Computed values

CrMoN2 (space group P63/mmc), (10-10) surface, 12.0 Å film
functional: DFT (PBE)
remark: doubtful
surface energy: 2.01 J/m²

TiHf2CN2 (space group P3m1, no. 156), Cl dopant on a C site (Cl_C), site fraction 1/4
functional: DFT-LDA
density of states within about 0.4 eV of the Fermi level: 0.337 states/eV per atom